First-principles data

Within r2SCAN meta-GGA, gallium-site iron (FeGa) (site 3 of 4) in rhombohedral Ga4Al3P2As5 (space group R3m) (1 in 12) is found to have a lattice constant a of 3.968 angstrom, a c-axis lattice parameter of 68.03 angstrom, an average distance from the dopant site to its 4 nearest neighbors of 2.420 angstrom and a relative variation of the volume per atom of -0.051 %. Within r2SCAN meta-GGA, copper-site zirconium (ZrCu) (site 1 of 2) in tetragonal Cu2ZnSnS4 (CZTS) (space group I-4) (1 in 8) is found to have a lattice constant a of 5.484 angstrom, a c-axis lattice parameter of 11.04 angstrom, an average distance from the dopant site to its 4 nearest neighbors of 2.444 angstrom and a relative variation of the volume per atom of 4.705 %. Within r2SCAN meta-GGA, In substituting for Cd in Mg2Ag3Cd3 (space group P-6m2) (1 in 9) is found to have a lattice constant a of 6.108 angstrom, a c-axis lattice parameter of 4.757 angstrom, an average distance from the dopant site to its 12 nearest neighbors of 3.022 angstrom and a relative variation of the volume per atom of 0.754 %. monoclinic Y6SiTe3S2 (space group C2/m) was studied in r2SCAN meta-GGA, where its lattice constant a equals 7.137 angstrom, its lattice constant b equals 12.36 angstrom, its c-axis lattice parameter equals 7.425 angstrom, its density equals 5.398 g/cm^3, its average nearest-neighbor distance equals 2.873 angstrom and its lattice angle β of the conventional cell equals 108.6 deg. Within r2SCAN meta-GGA, germanium-site zinc (ZnGe) in tetragonal nickel zirconium germanide Ni2ZrGe2 (space group I4/mmm) (1 in 10) is found to have a lattice constant a of 3.833 angstrom, a c-axis lattice parameter of 9.955 angstrom, an average distance from the dopant site to its 5 nearest neighbors of 2.342 angstrom and a relative variation of the volume per atom of -0.127 %. Gallium-site lead (PbGa) in tetragonal scandium silver gallium sulfide ScAg2GaS4 (space group I-4) (1 in 5) was studied in r2SCAN meta-GGA, where its lattice constant a equals 5.752 angstrom, its c-axis lattice parameter equals 11.31 angstrom, its average distance from the dopant site to its 4 nearest neighbors equals 2.682 angstrom and its relative variation of the volume per atom equals 2.333 %. Si substituting for As (next to 2 Ga and 2 In) in InGa3PAs3 (space group P1) (1 in 12) was studied in r2SCAN meta-GGA, where its lattice constant a equals 4.011 angstrom, its lattice constant b equals 7.012 angstrom, its c-axis lattice parameter equals 7.033 angstrom, its average distance from the dopant site to its 4 nearest neighbors equals 2.451 angstrom and its relative variation of the volume per atom equals -0.255 %. Within r²SCAN+D3(BJ), monoclinic zirconium tin selenide ZrSnSe4 (space group P2/m) is found to have a lattice constant a of 6.169 angstrom, a lattice constant b of 3.796 angstrom, a c-axis lattice parameter of 6.685 angstrom, a density of 5.580 g/cm^3, an average nearest-neighbor distance of 2.689 angstrom and a lattice angle β of the conventional cell of 91.88 deg. Within HSE06 hybrid DFT, MgLa2HfO6 (space group P21/c) is found to have a lattice constant a of 5.645 angstrom, a lattice constant b of 5.769 angstrom and a c-axis lattice parameter of 9.820 angstrom. Within r2SCAN meta-GGA, phosphorus-site arsenic (AsP) (site 3 of 3) in tetragonal lanthanum palladium silver phosphide La2Pd3AgP4 (space group P-4m2) (25% As) is found to have a lattice constant a of 4.390 angstrom, a c-axis lattice parameter of 9.814 angstrom, an average distance from the dopant site to its 5 nearest neighbors of 2.633 angstrom and a relative variation of the volume per atom of 2.399 %. Aluminum-site zinc (ZnAl) (next to 3 P and 1 Sb) in rhombohedral ordered AlP0.2As0.2Sb0.6 (space group R3m) (1 in 20) was studied in r2SCAN meta-GGA, where its lattice constant a equals 4.177 angstrom, its c-axis lattice parameter equals 51.87 angstrom, its average distance from the dopant site to its 4 nearest neighbors equals 2.543 angstrom and its relative variation of the volume per atom equals -0.381 %. Niobium-site tantalum (TaNb) (next to 5 Nb and 3 W) in rhombohedral Nb-W compound Nb4W3 (space group R-3m) (1 in 16) was studied in r2SCAN meta-GGA, where its lattice constant a equals 4.568 angstrom, its average distance from the dopant site to its 8 nearest neighbors equals 2.804 angstrom and its relative variation of the volume per atom equals 0.023 %. Within DFT (PBEsol), a film, in (101) orientation, of Mn-Fe-Al compound MnFe2Al3 (about 8 Å thick ({310} on the underlying cubic axes)) is found to have a lattice constant a of 2.847 angstrom, a lattice constant b of 9.218 angstrom, an average nearest-neighbor distance of 2.438 angstrom and a z_max − z_min of the atomic positions of 7.190 angstrom. Within r2SCAN meta-GGA, Ni substituting for In (11-fold site) in Pt2In3 (space group P-3m1) (1 in 18) is found to have a lattice constant a of 4.552 angstrom, a c-axis lattice parameter of 5.524 angstrom, an average distance from the dopant site to its 11 nearest neighbors of 2.921 angstrom and a relative variation of the volume per atom of -1.448 %. rhombohedral ordered Ag3In0.5Al0.5 (space group R-3) was studied in r2SCAN meta-GGA, where its lattice constant a equals 7.675 angstrom and its c-axis lattice parameter equals 8.566 angstrom. Within r2SCAN meta-GGA, Sn substituting for Ga (site 1 of 2) in In2Ga3AlAs6 (space group P2) (1 in 6) is found to have a lattice constant a of 5.889 angstrom, a lattice constant b of 5.877 angstrom, a c-axis lattice parameter of 9.291 angstrom, an average distance from the dopant site to its 4 nearest neighbors of 2.652 angstrom and a relative variation of the volume per atom of 3.370 %.